First-principles data

Mn2NiO8 in P-3, freestanding sheet, 2L | LDA | valence band maximum below the vacuum level 7.7 eV
Sr5Sn2 (001) surface in C2/c, 4.2 Å thin film | HSE06 (remark: doubtful: this k-mesh is coarse for a metal) | valence band maximum below the vacuum level 2.5 eV
PdSnSe4 in C2/m, sheet, 1 layer | SCAN+rVV10 | valence band maximum below the vacuum level 5.9 eV
MgCd3S2Te2 (010) surface in Cm, 6.5 Å thin film | HSE06 | valence band maximum below the vacuum level 6.1 eV
Rb2LiIrH6 (11-20) surface in P-3m1, 11.8 Å thin film | revTPSS | valence band maximum below the vacuum level 4.0 eV
Tl2CdGeSe4 (001) surface in I-42m, 6.7 Å thin film | HSE06 | valence band maximum below the vacuum level 5.8 eV
PtTeCl2, freestanding sheet | r2SCAN | valence band maximum below the vacuum level 7.1 eV
Ag2CdSiSe2Te2 (110) surface in Fmm2, 12.1 Å thin film | r2SCAN (remark: doubtful: the cells may differ in a second way, such as a distortion that only some of them made, so their differences needn't come from the stated change) | valence band maximum below the vacuum level 5.7 eV
MgCd4O5, (001)-oriented slab, approximately 9 Å thick, with Ca on the outermost Cd sites | HSE06 | valence band maximum below the vacuum level 4.8 eV
ZrSnS4, neutral S-on-Sn antisite in a sheet, 36-atom cell | HSE12s (remark: doubtful) | valence band maximum below the vacuum level 7.3 eV
TlMnVCl6 (11-20) surface in P312, 12.6 Å thin film | HSE06 | valence band maximum below the vacuum level 7.5 eV
TiSn3S2Se6, Te on the S site (next to 2 Sn and 1 Ti) in a sheet, 12.5% Te-doped | r2SCAN | valence band maximum below the vacuum level 6.2 eV
Sr2PdO4 in Pbam, (010) surface, 9.8 Å film | r2SCAN | valence band maximum below the vacuum level 4.0 eV
BaAu2SnS4 (010) surface in I222, 7.7 Å thin film | HISS | valence band maximum below the vacuum level 7.1 eV
BiInS3 in Pnma, (001) surface, 19.5 Å film | WC | valence band maximum below the vacuum level 5.9 eV
ScTl5S4 in C2/m, sheet, 1 layer | LDA | valence band maximum below the vacuum level 4.5 eV
gadolinium ditelluride (100) surface in P4/nmm, 4.4 Å thin film | HSE06 | valence band maximum below the vacuum level 5.8 eV
W2Se3Te, freestanding sheet | rSCAN (remark: doubtful) | valence band maximum below the vacuum level 5.3 eV
BaZnP in C2/m, (110) surface, 11.7 Å film | PBEsol | valence band maximum below the vacuum level 2.7 eV
W2Mo3Se10, Te on the Se site (site 2 of 5) in a sheet, 1/20 substitution | HSE06 (remark: doubtful) | valence band maximum below the vacuum level 5.5 eV
BaCaCdPAs (100) surface in Cmc21, 8.7 Å thin film | r2SCAN | valence band maximum below the vacuum level 3.8 eV
CaMgP (100) surface in I4/mmm, 8.2 Å thin film | r²SCAN+D4 | valence band maximum below the vacuum level 3.2 eV
YCu3P2 (11-20) surface in P-3m1, 3.9 Å thin film | LDA | valence band maximum below the vacuum level 4.7 eV
uranium difluoride dioxide in R-3m, freestanding sheet, 2L | HISS | valence band maximum below the vacuum level 11.2 eV